We ran r2SCAN on Cl on O's site in amorphous In-Ga-Zn oxide (In:Ga:Zn = 3:2:1) (charge +1, as a chloride ion, with Cl bonded to Ga at 2.30 Å, Zn at 2.46 Å, In at 2.75 Å, In at 2.99 Å) (remark: a learned potential made the glass) and found that its highest harmonic wavenumber of the defect's atoms, with the host held is 264 cm-1 and its Bader charge of that Cl is -0.64 e. When F2 on hydroxylated monoclinic ZrO2(-111) with 4.5 bridging OH per nm² (coverage 0.75 per nm², reacted: split into 2 × F (on Zr), 1 F-F bond opened) is calculated with r²SCAN+rVV10, the nonlocal dispersion term of the adsorption energy is -0.14 eV. When Pd on Ge's site in diamond-cubic Ge (Fd-3m) is calculated with HSE06 (remark: a further charge may be stable; a charge may not be stable; this method missed its lab check), the lowest stable charge is -2 e. Experiment gives GaAs (F-43m) a defect level below the conduction band of 0.006 eV (for C, donor, Ga site). Experiment gives GaAs (cubic, F-43m) a defect level above the valence band of 26 meV, or 0.026 eV (for C, 298 K, acceptor). We ran G0W0 from r²SCAN + r²SCAN relaxation energies on C substituting for Ga (CGa) in zinc-blende gallium(III) arsenide (F-43m) (remark: spin-orbit coupling matters here, and is left out; not converged with the cell's size; not checked against measurements) and found that its transition level above valence band (+1/0) is 1.07 eV and its transition level above valence band (0/-1) is 1.42 eV. We ran rev-vdW-DF2//r²SCAN+rVV10 on tetrakis(tert-butoxo)hafnium adsorbed on a full inhibitor layer of aniline (bound by aniline + OH* → C6H6N* + H2O; 4.2 per nm²) on amorphous HfO2 with 6.7 OH per nm² (1.19 nm² cell) (remark: not checked against measurements; crowded by its periodic images; one patch of a glass that a learned potential made) and found that its molecular adsorption energy (negative if bound) is -0.88 eV. We ran ωB97M-V//ωB97X-D3(BJ) on the gas-phase ion-pair formation e⁻ + SiMe(CF3) → SiMe⁺ + CF3⁻ + e⁻ (remark: not checked against measurements) and found that its thermochemical threshold energy at 0 K is 8.21 eV. When a 6-atom W cluster on bare GaN(10-10) (lowest form found, unreacted with the surface) is calculated with r²SCAN+rVV10 (remark: this method missed its lab check; a larger cell may hold a lower, longer shape; the flat form isn't level), the binding energy per atom against isolated adatoms (positive if bound) is 1.64 eV, the energy per atom relative to the bulk metal is 2.51 eV, the binding energy per atom against free atoms (positive if bound) is 5.84 eV and the energy to split into adsorbed clusters of 3 and 3 atoms is 3.81 eV. We ran ωB97M-V//ωB97X-D3(BJ) on the gas-phase dissociative electron attachment e⁻ + BMe2(OSiMe3) → BMe(OSiMe3)⁻ (rearranged) + CH3 (remark: not checked against measurements) and found that its thermochemical threshold energy at 0 K is 3.15 eV.